First-principles data

r2SCAN run on cubic platinum in Fm-3m, under [111] uniaxial tensile stress (remark: a lower, probably false magnetic state was set aside; past the first instability in r2SCAN) finished: distance between the Pt-Pt neighbours that the load stretches most (at 5% tensile strain) = 2.864 Å, distance between the Pt-Pt neighbours that the load stretches most (at 7.5% tensile strain) = 2.906 Å, distance between the Pt-Pt neighbours that the load stretches most (at 10% tensile strain) = 2.950 Å, distance between the Pt-Pt neighbours that the load stretches most (at 12.5% tensile strain) = 2.995 Å, distance between the Pt-Pt neighbours that the load stretches most (at 15% tensile strain) = 3.041 Å, distance between the Pt-Pt neighbours that the load stretches most (at 17.5% tensile strain) = 3.087 Å